amorphous indium zinc oxide with an atomic In:Zn ratio of 5:1, O atom (bonded to 3 In; 1.79 Å from the defect) at interstitial H (charge +1; as a hydroxyl; nearest metals Zn at 2.4 Å, In at 2.6 Å, In at 2.7 Å, In at 3.0 Å and In at 3.1 Å) / LAK on r²SCAN geometries (remark: such values missed their lab check; a learned potential made the glass) / electric quadrupole coupling constant C_Q of the O-17 nucleus: 3.76 MHz
amorphous In-Ga oxide (In:Ga = 1:2), O atom (bonded to 1 In and 3 Ga; 3.71 Å from the defect) at interstitial H (charge -1; as H on metal; nearest metals Ga at 1.5 Å, Ga at 2.5 Å, Ga at 3.0 Å, Ga at 3.1 Å and Ga at 3.3 Å) / r2SCAN meta-GGA (remark: not checked against measurements; a learned potential made the glass; usually not the lowest form at this charge; without the cell's charged background, about 0.2 eV higher per unit of positive charge; with the core hole its sign may differ) / ΔE_B(O 1s, initial state) with respect to the pristine-film O average: -0.36 eV / initial-state chemical shift of the O 1s XPS binding energy from the same atom's defect-free value: -0.33 eV
wurtzite AlN(0001) thin-film capacitor with its top and bottom Pt(111) electrodes shorted together, 8 cation planes thick, fcc Pt strained to fit the film, single domain, with 1/3 O added for each outermost cation at its top interface, polarized toward the top interface / r²SCAN+rVV10 (remark: the same calculation in HSE06 missed its lab check; an electrode reconstructed; an interface reacted) / φ_Bn at the interface where P points from the electrode into the film: 3.45 eV / electron barrier Φ_e at the interface with positive bound polarization charge: 2.14 eV / p-type SBH (polarization away from the interface): 1.44 eV / Φ_p (P pointing toward the interface): 2.75 eV
low-cristobalite SiO2(101) (single-silanol coverage: 4.9 nm⁻²), band of the O-H stretch of OH bonded to Si (one mode per cell) at the reacting site before the step O-SiH2I* + H2O → O-SiH2(OH)* + HI (earlier: SiH2I2 binds at O-H and loses I as HI), 1.6 nm² cell / rev-vdW-DF2 (remark: such values missed their lab check in r2SCAN+rVV10) / vibrational frequency in the harmonic approximation: 3708 cm⁻¹
cubic C (Fd-3m), Co(C), charge -1, spin 1, about C3v symmetry, nucleus: C with 4 C at 1.52 to 1.55 Å, 3.91 Å from the atom with the most spin, mean of 6 alike / HSE06 hybrid DFT / smallest-magnitude principal value of the ¹³C hyperfine tensor: 10.2 MHz / principal ¹³C hyperfine coupling constant of intermediate magnitude: 10.3 MHz / ¹³C hyperfine tensor eigenvalue with the largest absolute value: 13.9 MHz / core-polarization contribution to the ¹³C isotropic hyperfine coupling constant: -0.90 MHz
gaseous Ta(SH)5, name: pentakis(sulfanyl)tantalum / G0W0@ωB97X-D3(BJ)//ωB97X-D3(BJ) (remark: not checked against measurements) / ionization energy of occupied level 1, counted from the highest, degenerate levels grouped: 9.5 eV / ionization energy of occupied level 2, counted from the highest, degenerate levels grouped: 9.9 eV / ionization energy of occupied level 3, counted from the highest, degenerate levels grouped: 10.2 eV / ionization energy of occupied level 4, counted from the highest, degenerate levels grouped: 10.4 eV / ionization energy of occupied level 5, counted from the highest, degenerate levels grouped: 10.7 eV / ionization energy of occupied level 6, counted from the highest, degenerate levels grouped: 11.4 eV
hafnon (HfSiO4), P(Si)-B(Si) complex, charge +1, spin 1/2, about Cs symmetry, nucleus: O with 1 B at 1.46 Å and 2 Hf at 2.15 to 2.20 Å, 2.5 Å from the atom with the most spin, mean of 2 alike / PBEsol on HSE06 geometries / isotropic ¹⁷O HFCC: -3.37 MHz / anisotropic ¹⁷O hyperfine coupling constant b (A∥ = a + 2b): -16.0 MHz / C_Q(¹⁷O): -2.90 MHz / integrated spin magnetization in the atom's Voronoi volume: 0.103 electrons
bare (0001) face of hexagonal-phase La2O3, etch step HF(g) → F (on 1 La) + H (on 1 O) (HF splitting its H-F bond, starting over La and O), 1.20 nm² cell / RPBE//r²SCAN+rVV10 (remark: not checked against measurements; other bonds change too) / energy of the same dissociation relative to the separated reactants, product in its lowest-energy structure found even if bonded otherwise than in the equation: -1.04 eV
the reaction MoO2F2* → MoOF2* + O* on Mo(110) precovered with 14.3 Al per nm², 1.12 nm² cell / harmonic transition-state theory on rev-vdW-DF2 (remark: this method missed its lab check on clean surfaces' barriers; may be too fast, as any rise to the separated fragments isn't counted) / log10 of the reaction probability per gas-surface collision at 300 °C: 0.0
the reaction Mo(PF3)2* → Mo(PF3)* + PF3* on Mo/Si-terminated tetragonal MoSi2(110) / rev-vdW-DF2 (remark: this method puts whole depositions too far uphill; a ligand is bound by another atom than usual) / reaction energy with each species adsorbed separately: -0.29 eV
organosilicate glass (SiCOH) with one methyl group to three Si (modelled as Si30C10O55H30), reaction Si-O + CH3OH → Si-OCH3 + H-O of one molecule with one Si-O bond, at one 1.63 Å bond picked for a low product, with the attacked Si bonded to 3 O and 1 C, and the leaving O to 2 Si at an angle of 151° to the bond / rev-vdW-DF2 on r²SCAN+rVV10 geometries (remark: barely checked against measurements; the glass is a bond-switching model; probably about 0.2 eV too low, to judge by coupled cluster on molecules) / transition-state energy relative to the gas-phase molecule and pristine glass: 0.89 eV / activation energy E_a from the lowest-energy pre-reaction state at the bond: 0.97 eV
cubic Ag (Fm-3m), Cl(i), under 1 bar each of HCl and H2, if no compound forms / PBEsol on rescaled r²SCAN geometries (remark: not checked against measurements) / common logarithm of the equilibrium Cl-to-host atom ratio in solid solution at 100 °C: -49.7 / common logarithm of the equilibrium Cl-to-host atom ratio in solid solution at 400 °C: -29.7 / common logarithm of the equilibrium Cl-to-host atom ratio in solid solution at 800 °C: -20.4
amorphous indium zinc oxide with an atomic In:Zn ratio of 1:3, O atom (bonded to 2 In and 2 Zn; 2.86 Å from the defect) at an O vacancy holding one H (charge -1; as H on metal; the missing O was bonded to 2 In and 2 Zn; nearest metals Zn at 1.9 Å, In at 1.9 Å, Zn at 2.1 Å, In at 2.4 Å and Zn at 2.7 Å) / r2SCAN meta-GGA (remark: not checked against measurements; a learned potential made the glass; it may ionize in a larger cell; metals trap two of the electrons, and in HSE06 such forms are almost never as stable as charge +1; without the cell's charged background, about 0.2 eV higher per unit of positive charge; with the core hole its sign may differ) / ΔE_B(O 1s, initial state) with respect to the pristine-film O average: 0.20 eV / initial-state chemical shift of the O 1s XPS binding energy from the same atom's defect-free value: -0.09 eV
clean rutile SnO2(110), ordered monolayer of the alcohol C4H10O (R-OH → RO* + H*, R = butyl, H* on a surface anion) / r²SCAN+rVV10 on rev-vdW-DF2 geometries (remark: not checked against measurements; sensitive to the slab's thickness; a small difference, which magnifies errors; at one density or more, protons moved, so the layer isn't quite the equation's product) / ΔE_rxn per additional molecule for a coverage change from 3.11 to 4.66 nm⁻² (exothermic if negative): -1.4 eV
aqueous [Sr(C3H2O4)(OH)(H2O)5]⁻, roughly dodecahedral, singlet, ligand bound by 2 carboxyl O; ligand, in any protonation state: malonate / B3LYP-D4/C-PCM with no outer waters / smallest bond length r(Sr–O) to a ligand carboxyl group: 2.593 Å / maximum Sr–O(carboxyl) bond distance: 2.601 Å / shortest Sr–O_w bond distance: 2.551 Å / longest Sr–water bond distance: 2.660 Å / Sr–O(hydroxide) bond distance: 3.056 Å
hexagonal TaSi2 (P6_222), Re diffusion via vacancies, on Ta's site, paired with a vacancy of Ta / RPBE on r²SCAN geometries (remark: not checked against measurements) / binding energy of the solute–vacancy pair (positive values mean binding): 0.31 eV
initially bare Rh(111), after adsorbing 1.3 I per nm², reaction I(g) → I(surface), 0.75 nm² cell / RPBE//r²SCAN+rVV10 (remark: r2SCAN+rVV10 missed its lab check; its electronic state is in doubt; r2SCAN+rVV10's magnetism here may be an artefact) / mean reaction energy between zero coverage and this coverage: -2.61 eV
protonolysis reaction W(NH2)Cl5(g) + NH3(g) → W(NH2)2Cl4(g) + HCl(g) / ωB97X-D3(BJ) / length of the newly formed W–N bond in the first product: 1.95 Å / first-product Mayer bond order for the newly created W–N bond: 1.36 / q_W (Hirshfeld, product 1): 0.60 e / distance between the newly bonded H and Cl atoms in the second product: 1.28 Å / Mayer bond order of the new H-Cl bond in the second product: 0.99
Al_In + F near the interface of amorphous HfO2 on amorphous In2O3, 6.7 Å into the amorphous In2O3 from interface 1 / TASK (remark: one site in one model; a metastable level in HSE06; the glass itself may hold the carrier; includes a wider rearrangement of the stack; the same calculation in HSE06 missed its lab check) / 0/-1 trap level above the valence band edge of amorphous In2O3: 0.59 eV
tetragonal Ti2CN (I4_1/amd), Ti-vacancy-assisted migration of Ti-site Nb, an ordered alloy / RPBE on r²SCAN geometries (remark: the same calculation in r2SCAN missed its lab check; diffusion in real samples may be far faster) / diffusion activation energy at the equilibrium vacancy concentration, bulk Ti reference: 9.50 eV
non-crystalline In2O3, O atom (bonded to 4 In; 2.77 Å from the defect) at interstitial H (charge -1; as H on metal; nearest metals In at 1.7 Å, In at 2.2 Å, In at 2.6 Å, In at 2.8 Å and In at 2.9 Å) / LAK on r²SCAN geometries (remark: such values missed their lab check; a learned potential made the glass; usually not the lowest form at this charge) / electric quadrupole coupling constant C_Q of the O-17 nucleus: -1.60 MHz
amorphous In-Ga-Zn oxide (In:Ga:Zn = 5:1:6), defect-free / r²SCAN with semicore states (remark: such values missed their lab check; a learned potential made the glass) / mean size of the quadrupole coupling C_Q of ⁶⁷Zn, highest of 7 quenched samples: 22.6 MHz / sample-to-sample 1σ of the mean ⁶⁷Zn quadrupolar coupling strength C_Q, 7 quenched samples: 0.6 MHz / mean size of the quadrupole coupling C_Q of ⁷¹Ga, mean over 7 quenched samples: 17.9 MHz / mean size of the quadrupole coupling C_Q of ⁷¹Ga, lowest of 7 quenched samples: 13.7 MHz / mean size of the quadrupole coupling C_Q of ⁷¹Ga, highest of 7 quenched samples: 20.1 MHz / sample-to-sample 1σ of the mean ⁷¹Ga quadrupolar coupling strength C_Q, 7 quenched samples: 2.4 MHz
SiHCl2–Cl bond-breaking step SiHCl3* → SiHCl2* + Cl* on Si-terminated Mo3Si(110) with 3.0 CO nm⁻² preadsorbed, 1.35 nm² cell / harmonic transition-state theory on optB88-vdW//rev-vdW-DF2 (remark: the same calculation in rev-vdW-DF2 missed its lab check on clean surfaces' barriers; DFT didn't follow the whole path) / log₁₀ of the forward rate constant k_f (s⁻¹) at 200 °C: 10.7 / log₁₀ of the forward rate constant k_f (s⁻¹) at 300 °C: 11.0 / log₁₀ of the forward rate constant k_f (s⁻¹) at 400 °C: 11.1 / log10 of the site-normalized backward rate constant in s⁻¹ at unit coverages, 300 °C: 4.6
an O vacancy near the interface of SiO2 on Si0.75Ge0.25(001) strained to Si, 5.6 Å into the amorphous SiO2 from interface 1, at a site bonded to 2 Si, Fermi level at the VBM of Si0.75Ge0.25, against O2 molecules / HSE06 hybrid DFT (remark: one site in one model; not checked against measurements) / ΔH_f (q = 0): 5.85 eV